Calculated properties

Formula  System  Method  Harmonic wavenumber for a supercell of 64 lattice sites with single-k-point sampling [cm⁻¹]
Si  C–O complex (Cᵢ–Oᵢ), charge +1, Cs symmetry, local vibrational mode: the highest of 4  HSE06 at r2SCAN's lattice  1073